{"formula": "CdZn2SeTe2(100) surface", "sg": "I-4m2", "case": "6.4 Å thick film", "xc": "HSE06 hybrid DFT", "theoretical minimum vertical band gap [eV]": 2.112}
{"formula": "MgAlScCd", "sg": "I4/mmm", "xc": "r2SCAN-L", "mean atomic volume [Å³ per atom]": 20.0}
{"formula": "SrHfSb2", "sg": "R-3m", "xc": "SCAN+rVV10", "theoretical bandgap energy [eV]": 0.00}
{"formula": "Ca4Pd2N", "sg": "I4/mmm", "case": "F_N defect, 1 out of 5", "xc": "DFT (PBEsol)", "density of states within about 0.4 eV of the Fermi energy [states/eV per atom]": 0.454}
{"formula": "CrIrPt2", "sg": "P4/mmm", "case": "v_Ir^0 defect, 32-atom supercell, elemental reference states", "xc": "r2SCAN meta-GGA", "remark": "doubtful: it includes the strain energy of another functional's geometry", "defect formation energy [eV]": 0.85}
{"formula": "Ti2PdSi2", "sg": "P4/mbm", "xc": "DFT-LDA", "mean atomic volume [Å³ per atom]": 14.2}
{"formula": "PrCuSb2(100) surface", "sg": "P4/nmm", "case": "6.5 Å thick film", "xc": "DFT (PBEsol)", "density of states within about 0.2 eV of the Fermi energy [states/eV per atom]": 2.007, "DOS spin polarization near E_F [%]": 71.90, "largest on-site spin moment [μB]": 2.028}
{"formula": "WNi4", "sg": "I4/m", "xc": "HSE06 hybrid DFT", "density of states within about 0.4 eV of the Fermi energy [states/eV per atom]": 0.527}
{"formula": "CsNiCl3-type rubidium cobalt trichloride(11-20) surface", "case": "13.8 Å thick film", "xc": "DFT (PBEsol)", "work function [eV]": 5.05}
{"formula": "FrNbF6", "sg": "R-3", "case": "(11-20) surface, 12.2 Å film", "xc": "TM", "theoretical minimum vertical band gap [eV]": 5.487}
{"formula": "CrGa2S4", "sg": "P-3m1", "xc": "DFT-LDA", "remark": "doubtful", "E_MAE (easy axis > 0) [meV/atom]": -0.042, "volumetric magnetocrystalline anisotropy K_mc (positive for easy axis, negative for easy plane) [MJ/m³]": -0.364, "orbital moment m_orb of the most strongly magnetic element [μB]": -0.011}
{"formula": "CuAsSe2(100) surface", "sg": "Pna21", "case": "3.8 Å thick film", "xc": "EV93", "CBM depth below vacuum [eV]": 3.97}